Simulation summary

At the DFT-r2SCAN level, the La-Pt-Zn compound La3Pt2Zn3 (#63) shows a bulk modulus of 61 GPa. According to r2SCAN+rVV10, C4S6 (#14) has a bulk modulus of 14 GPa. According to DFT-r2SCAN, the Au-Zn-Ga compound Au5ZnGa (#63) has a bulk modulus of 128 GPa. At the r2SCAN+rVV10 level, AgHg2BSe4 (#31) shows a bulk modulus of 57 GPa. At the DFT-r2SCAN level, the nickel germanide Ni8Ge (#139) shows a bulk modulus of 212 GPa. According to r2SCAN+rVV10, BaCuSb (P63/mmc) has a bulk modulus of 51 GPa. According to r2SCAN+rVV10, the La-Ru-Ga compound LaRuGa2 (#63) has a bulk modulus of 93 GPa. At the r2SCAN+rVV10 level, Y5P4S (I4/m) shows a bulk modulus of 95 GPa. According to DFT-r2SCAN, Gd3AlO6 (Cmc21) has a bulk modulus of 147 GPa. According to DFT-r2SCAN, ilmenite-type manganese metagermanate (#148) has a bulk modulus of 186 GPa. At the DFT-r2SCAN level, chalcopyrite GaAlAs2 (I-42d) shows a bulk modulus of 74 GPa. At the DFT-r2SCAN level, NdPd4As2 (P42/mnm) shows a bulk modulus of 141 GPa. According to DFT-r2SCAN, Zn4O(AsO4)2 (#14) has a bulk modulus of 107 GPa. According to r2SCAN+rVV10, ZrNiGa (P-62m) has a bulk modulus of 158 GPa. According to DFT-r2SCAN, Ti2Ga2Al (P4/m) has a bulk modulus of 120 GPa. At the DFT-r2SCAN level, Nb2RuIr3 (Cmmm) shows a bulk modulus of 302 GPa. At the r2SCAN+rVV10 level, the sodium barium tantalum oxide NaBa2Ta3O9 (#164) shows a bulk modulus of 205 GPa. At the DFT-r2SCAN level, the Sc-Rh-Hg compound Sc3Rh2Hg3 (#189) shows a bulk modulus of 104 GPa. At the DFT-r2SCAN level, the Hf-Pd-In compound Hf3Pd2In3 (#189) shows a bulk modulus of 125 GPa. According to DFT-r2SCAN, the Dy-Cd compound DyCd3 (#63) has a bulk modulus of 64 GPa. At the r2SCAN+rVV10 level, MoGa15Ge4Sb8Te4 (#1) shows a bulk modulus of 54 GPa. At the DFT-r2SCAN level, MoSb2Se (#14) shows a bulk modulus of 48 GPa. According to DFT-r2SCAN, Pu2ZnBi4 (P-4m2) has a bulk modulus of 53 GPa. According to r2SCAN+rVV10, the strontium tantalum oxide Sr4Ta3O10 (#139) has a bulk modulus of 176 GPa. At the DFT-r2SCAN level, Ta2NbRu3 (Pmma) shows a bulk modulus of 262 GPa. According to r2SCAN+rVV10, CaNi2As2 (I4/mmm) has a bulk modulus of 98 GPa. According to DFT-r2SCAN, the mercury niobium nitride HgNb15N16 (#42) has a bulk modulus of 307 GPa. At the DFT-r2SCAN level, the niobium nickel boride NbNi2B2 (#59) shows a bulk modulus of 238 GPa. According to DFT-r2SCAN, the Li-Ca-Sn compound Li6Ca3Sn5 (#71) has a bulk modulus of 33 GPa. According to r2SCAN+D4, laitakarite (Bi4Se3) has a bulk modulus of 35 GPa. At the DFT-r2SCAN level, CeNiZn (P-62m) shows a bulk modulus of 86 GPa. According to r2SCAN+rVV10, MgZn2P2 (P-3m1) has a bulk modulus of 82 GPa.